DFT results

DFT-r2SCAN gives Mg7In2 [#162] a cell volume per atom of 23 Å³/atom. HISS predicts that the Fr2HgF2Cl2(100) surface [#139] (thickness t = 12.4 Å) has an electron affinity (EA) of 2.6 eV. DFT-HSE06 predicts that neutral Cu on the Nb site in NbPdCu4 [#216] (24-atom supercell) has a N(E) within ~0.4 eV of E_F of 0.340 states/eV per atom. DFT-r2SCAN predicts that Ir substituting for Co in MnCo2Al [Fm-3m] (1 in 16) has a N(E) within ~0.4 eV of E_F of 0.658 states/eV per atom, a spin polarization near E_F of 31.66 %, a total spin moment m_s of the cell of 32.86 μ_B and a maximum local spin moment of 2.948 μ_B. DFT-HSE06 gives a substitutional As impurity at the Se site in a sheet of BeSe (beryllium selenide) (12.5% As substitution) a theoretical largest energy gap near the Fermi level of 3.019 eV and a theoretical gap between the highest occupied and lowest unoccupied levels of 0.000 eV. DFT-r2SCAN predicts that the (10-10) surface of Pt3Bi4Te2 [P31m] (18.3 Å film) has a mean nearest-neighbour (NN) spacing of 2.694 Å, a film thickness (nucleus to nucleus) of 16.98 Å and a minimum interatomic distance of 2.623 Å. HSE06+D3(BJ) predicts that an isolated sheet of MnS2O6F2 (manganese(II) fluorosulfate) [#147] (2-layer slab) has a theoretical electronic band gap of 6.2 eV. DFT-HSE06 gives a neutral Cu-site vacancy (next to 4 Al, 3 Cu and 4 Ir) in Ir2Cu3Al3 [#156] (32-atom supercell) a N(E) within ~0.4 eV of E_F of 0.286 states/eV per atom. DFT (LDA) predicts that a neutral Ni-site vacancy (site 2 of 3) in PdNi3N [#12] (vs. pure elements, 30 atoms/cell) (remark: doubtful: it includes the strain energy of another functional's geometry) has a defect formation enthalpy ΔH_f of 1.1 eV. DFT-r2SCAN predicts that a substitutional Sb impurity at the Ge site in Si7C5Ge2 [#44] (substituted fraction x = 1/4) has a N(E) within ~0.4 eV of E_F of 0.093 states/eV per atom. DFT-PBEsol predicts that the (100) surface of Ni2Si [P4/nmm] (5.1 Å film) has a WF of 4.8 eV. In experiments on Ni2Si (Pnma), the work function is 4.94 eV. TASK gives Ba4Si3GeN8 [#81] an optical absorption threshold at 10 per micron of 4.179 eV, a reflectance at 589 nm of 14.68 %, a 589 nm refractive index of 2.242, an Im(ñ) at 589 nm of 0.000, a 193 nm refractive index of 2.564 and an Im(ñ) at 193 nm of 0.898.